Calculated properties

Task: estimate the PET-MAD-S 1.6 (machine-learned potential) result for MgPb$_2$S$_3$ (P-3m1).
Answer: elastic modulus C$_{44}$ 44.39 GPa